DFT results

With PBE, we obtain for Hf2ZrSiO8 (Cm) a length of lattice vector a of 15.77 angstrom, a unit-cell edge length b of 3.213 angstrom, a c-axis lattice parameter of 6.173 angstrom, a ρ_calc of 6.416 g/cc, an average nearest-neighbor distance ⟨d_NN⟩ of 1.895 angstrom and a conventional unit cell angle β of 91.40 degrees.
With r2SCAN, we obtain for PtHgIn (#156) (under biaxial strain of -1.2% in the (0001) plane) a length of lattice vector a of 4.515 angstrom, a c-axis lattice parameter of 11.22 angstrom, a ρ_calc of 12.84 g/cc, an average nearest-neighbor distance ⟨d_NN⟩ of 2.748 angstrom, a shortest center-to-vertex distance in the Hg coordination polyhedron of 2.755 angstrom and a longest center-to-vertex distance in the Hg coordination polyhedron of 3.258 angstrom.
With PBE+U, we obtain for Na4Cr3CoO8 (P2/m) a length of lattice vector a of 5.202 angstrom, a unit-cell edge length b of 5.998 angstrom, a c-axis lattice parameter of 5.634 angstrom and a conventional unit cell angle β of 107.9 degrees.
Calculations on ordered Mg0.25Hg0.375Zn0.375S (#156) (under biaxial strain of -1% in the (0001) plane) with PBE yield a length of lattice vector a of 3.992 angstrom, a c-axis lattice parameter of 26.75 angstrom, a ρ_calc of 4.960 g/cc, an average nearest-neighbor distance ⟨d_NN⟩ of 2.432 angstrom, a shortest center-to-vertex distance in the Zn coordination polyhedron of 2.348 angstrom and a longest center-to-vertex distance in the Zn coordination polyhedron of 2.423 angstrom.